DFT results

Ziman's formula (on r²SCAN's electron-phonon coupling, with PBEsol's spin-orbit correction) run on C15 HfW2 (Fd-3m) finished: r2SCAN phonon-limited temperature coefficient of resistivity α at 300 K with any correction for spin-orbit coupling = 0.363 % per K
Ziman's formula (on r²SCAN's electron-phonon coupling, with PBEsol's spin-orbit correction) run on LaHfRh (I4/mmm, #139), spin-orbit: if heavy finished: r2SCAN phonon-limited temperature coefficient of resistivity α at 300 K with any correction for spin-orbit coupling = 0.342 % per K
Ziman's formula (on r²SCAN's electron-phonon coupling, with PBEsol's spin-orbit correction) run on Ti3WC4 (Pm-3m, #221) finished: r2SCAN phonon-limited temperature coefficient of resistivity α at 300 K with any correction for spin-orbit coupling = 0.408 % per K
Ziman's formula (on r²SCAN's electron-phonon coupling, with PBEsol's spin-orbit correction) run on Hf4ZrC4 (I4/m, #87) finished: r2SCAN phonon-limited temperature coefficient of resistivity α at 300 K with any correction for spin-orbit coupling = 0.478 % per K
Ziman's formula (on r²SCAN's electron-phonon coupling, with PBEsol's spin-orbit correction) run on Ba3BiO (Pm-3m) finished: r2SCAN phonon-limited temperature coefficient of resistivity α at 300 K with any correction for spin-orbit coupling = 0.346 % per K
Ziman's formula (on r²SCAN's electron-phonon coupling, with PBEsol's spin-orbit correction) run on GaSnO2 (R-3m, #166) finished: r2SCAN phonon-limited temperature coefficient of resistivity α at 300 K with any correction for spin-orbit coupling = 0.371 % per K
Ziman's formula (on r²SCAN's electron-phonon coupling, with PBEsol's spin-orbit correction) run on Sc4Sb3S (Cmmm, #65) finished: r2SCAN phonon-limited temperature coefficient of resistivity α at 300 K with any correction for spin-orbit coupling = 0.369 % per K
Ziman's formula (on r²SCAN's electron-phonon coupling, with PBEsol's spin-orbit correction) run on NbIrSi (Pnma, #62) finished: r2SCAN phonon-limited temperature coefficient of resistivity α at 300 K with any correction for spin-orbit coupling = 0.377 % per K
Ziman's formula (on r²SCAN's electron-phonon coupling, with PBEsol's spin-orbit correction) run on Hf2AlC MAX phase finished: r2SCAN phonon-limited temperature coefficient of resistivity α at 300 K with any correction for spin-orbit coupling = 0.388 % per K
Ziman's formula (on r²SCAN's electron-phonon coupling, with PBEsol's spin-orbit correction) run on Ba2PtCu (R3m, #160) finished: r2SCAN phonon-limited temperature coefficient of resistivity α at 300 K with any correction for spin-orbit coupling = 0.341 % per K
Ziman's formula (on r²SCAN's electron-phonon coupling, with PBEsol's spin-orbit correction) run on YSn2 (Cmcm), spin-orbit: if heavy finished: r2SCAN phonon-limited temperature coefficient of resistivity α at 300 K with any correction for spin-orbit coupling = 0.347 % per K
Ziman's formula (on r²SCAN's electron-phonon coupling, with PBEsol's spin-orbit correction) run on Hf2ZrSnN (Cmcm, #63) finished: r2SCAN phonon-limited temperature coefficient of resistivity α at 300 K with any correction for spin-orbit coupling = 0.369 % per K
Ziman's formula (on r²SCAN's electron-phonon coupling, with PBEsol's spin-orbit correction) run on HfZr2N3 (P-3m1, #164) finished: r2SCAN phonon-limited temperature coefficient of resistivity α at 300 K with any correction for spin-orbit coupling = 0.416 % per K
Ziman's formula (on r²SCAN's electron-phonon coupling, with PBEsol's spin-orbit correction) run on ScHf (P-6m2, #187) finished: r2SCAN phonon-limited temperature coefficient of resistivity α at 300 K with any correction for spin-orbit coupling = 0.355 % per K
Ziman's formula (on r²SCAN's electron-phonon coupling, with PBEsol's spin-orbit correction) run on CaPdSn2 (Cmcm, #63) finished: r2SCAN phonon-limited temperature coefficient of resistivity α at 300 K with any correction for spin-orbit coupling = 0.345 % per K
Ziman's formula (on r²SCAN's electron-phonon coupling, with PBEsol's spin-orbit correction) run on B2 TaMo finished: r2SCAN phonon-limited temperature coefficient of resistivity α at 300 K with any correction for spin-orbit coupling = 0.370 % per K
Ziman's formula (on r²SCAN's electron-phonon coupling, with PBEsol's spin-orbit correction) run on Zr10NiSnSb4 (I422) finished: r2SCAN phonon-limited temperature coefficient of resistivity α at 300 K with any correction for spin-orbit coupling = 0.356 % per K
Ziman's formula (on r²SCAN's electron-phonon coupling, with PBEsol's spin-orbit correction) run on La4ThSb5 (I4/m) finished: r2SCAN phonon-limited temperature coefficient of resistivity α at 300 K with any correction for spin-orbit coupling = 0.350 % per K
Ziman's formula (on r²SCAN's electron-phonon coupling, with PBEsol's spin-orbit correction) run on Th5Sc3 (Cmmm, #65), spin-orbit: if heavy finished: r2SCAN phonon-limited temperature coefficient of resistivity α at 300 K with any correction for spin-orbit coupling = 0.345 % per K
Ziman's formula (on r²SCAN's electron-phonon coupling, with PBEsol's spin-orbit correction) run on A15 Zr3Au (Pm-3n) finished: r2SCAN phonon-limited temperature coefficient of resistivity α at 300 K with any correction for spin-orbit coupling = 0.355 % per K
Ziman's formula (on r²SCAN's electron-phonon coupling, with PBEsol's spin-orbit correction) run on HfGe (Pnma, #62) finished: r2SCAN phonon-limited temperature coefficient of resistivity α at 300 K with any correction for spin-orbit coupling = 0.358 % per K
Ziman's formula (on r²SCAN's electron-phonon coupling, with PBEsol's spin-orbit correction) run on BeHfTe (Cmcm, #63) finished: r2SCAN phonon-limited temperature coefficient of resistivity α at 300 K with any correction for spin-orbit coupling = 0.383 % per K
Ziman's formula (on r²SCAN's electron-phonon coupling, with PBEsol's spin-orbit correction) run on Zr6IrSb2 (P-62m, #189) finished: r2SCAN phonon-limited temperature coefficient of resistivity α at 300 K with any correction for spin-orbit coupling = 0.354 % per K
Ziman's formula (on r²SCAN's electron-phonon coupling, with PBEsol's spin-orbit correction) run on CaAu4Cd2 (I4/mmm, #139) finished: r2SCAN phonon-limited temperature coefficient of resistivity α at 300 K with any correction for spin-orbit coupling = 0.341 % per K